First-principles data

* GaAlS3 (space group Cc): r²SCAN+rVV10 hole mass in the heaviest direction 6.12 mₑ, holes' distance to the next band at their edge 0.84 eV, electrons' least distance to the next band, among the states near their edge 0.14 eV, holes' least distance to the next band, among the states near their edge 0.53 eV
* SbCl3 (space group R3c): PBE+D3 hole mass in the heaviest direction 0.78 mₑ, density-of-states mass of the holes 0.69 mₑ, holes' distance to the next band at their edge 1.04 eV, holes' least distance to the next band, among the states near their edge 0.83 eV, ratio of the heavier carrier's mean mass to the lighter one's 1.33, mean mass of the heavier carrier 0.97 mₑ
* In2TeSe2 (space group I41md): r²SCAN+rVV10 hole mass in the heaviest direction 2.07 mₑ, holes' distance to the next band at their edge 0.00 eV, electrons' least distance to the next band, among the states near their edge 0.47 eV, holes' least distance to the next band, among the states near their edge 0.00 eV
* TlBa2TaO6 (space group Fm-3m): r2SCAN hole mass in the heaviest direction 0.77 mₑ, holes' distance to the next band at their edge 0.00 eV, electrons' least distance to the next band, among the states near their edge 1.79 eV, holes' least distance to the next band, among the states near their edge 0.00 eV, distance from the electrons' edge to the other spin's 0.00 eV, distance from the holes' edge to the other spin's 0.00 eV
* LiGaO2 (space group I-42d): r2SCAN hole mass in the heaviest direction 2.479 mₑ, holes' distance to the next band at their edge 0.00 eV
* TlZnS2 (space group P-3m1): r²SCAN+rVV10 hole mass in the heaviest direction 1.66 mₑ, holes' distance to the next band at their edge 0.33 eV, electrons' least distance to the next band, among the states near their edge 0.84 eV, holes' least distance to the next band, among the states near their edge 0.20 eV, mean mass of the heavier carrier 0.58 mₑ, contrast between the electrons' and the holes' directions 5.4
* TlGaO2 (space group R32): r2SCAN hole mass in the heaviest direction 1.92 mₑ, holes' distance to the next band at their edge 0.86 eV, electrons' least distance to the next band, among the states near their edge 1.06 eV, holes' least distance to the next band, among the states near their edge 0.63 eV
* chalcostibite CuSbS2 (space group Pnma): r²SCAN+rVV10 hole mass in the heaviest direction 3.35 mₑ, holes' distance to the next band at their edge 0.13 eV, electrons' least distance to the next band, among the states near their edge 0.00 eV, holes' least distance to the next band, among the states near their edge 0.00 eV, mean hole mass within the layers 2.02 mₑ
* hexagonal Na3P: r2SCAN hole mass in the heaviest direction 6.01 mₑ, holes' distance to the next band at their edge 0.00 eV, complexity factor of the holes 3.2
* Ca2PI (space group R-3m): r²SCAN+rVV10 hole mass in the heaviest direction 2.68 mₑ, holes' distance to the next band at their edge 0.00 eV, electrons' least distance to the next band, among the states near their edge 1.34 eV, holes' least distance to the next band, among the states near their edge 0.00 eV, limited density-of-states mass of the electrons 1.15 mₑ
* CaGa2SiO6 (space group P-1): r2SCAN hole mass in the heaviest direction 12.73 mₑ, holes' distance to the next band at their edge 0.23 eV, electrons' least distance to the next band, among the states near their edge 2.90 eV, holes' least distance to the next band, among the states near their edge 0.04 eV, distance from the electrons' edge to the other spin's 0.00 eV, distance from the holes' edge to the other spin's 0.00 eV
* ZrCuSiAs-type LaZnAsO: r²SCAN+rVV10 hole mass in the heaviest direction 1.93 mₑ, holes' distance to the next band at their edge 0.00 eV, electrons' least distance to the next band, among the states near their edge 0.70 eV, holes' least distance to the next band, among the states near their edge 0.00 eV, mean mass of the heavier carrier 0.43 mₑ
* Ca3SnH2 (space group Cmcm): r2SCAN hole mass in the heaviest direction 2.24 mₑ, holes' distance to the next band at their edge 0.22 eV, electrons' least distance to the next band, among the states near their edge 0.66 eV, holes' least distance to the next band, among the states near their edge 0.13 eV, complexity factor of the holes 2.2
* La2GeI2 (space group P-3m1): r²SCAN+rVV10 hole mass in the heaviest direction 20.18 mₑ, holes' distance to the next band at their edge 0.00 eV, electrons' least distance to the next band, among the states near their edge 1.63 eV, holes' least distance to the next band, among the states near their edge 0.00 eV, distance from the electrons' edge to the other spin's 0.00 eV, distance from the holes' edge to the other spin's 0.00 eV
* Cs2HfI6 (space group P-3m1): r²SCAN+rVV10 hole mass in the heaviest direction 1.55 mₑ, holes' distance to the next band at their edge 0.21 eV, electrons' least distance to the next band, among the states near their edge 0.00 eV, holes' least distance to the next band, among the states near their edge 0.00 eV, distance from the electrons' edge to the other spin's 0.00 eV, distance from the holes' edge to the other spin's 0.00 eV
* Sn2SeS (space group P21/m): r2SCAN hole mass in the heaviest direction 2.35 mₑ, holes' distance to the next band at their edge 0.47 eV, electrons' least distance to the next band, among the states near their edge 0.63 eV, holes' least distance to the next band, among the states near their edge 0.21 eV, mean electron mass within the layers in r2SCAN 0.19 mₑ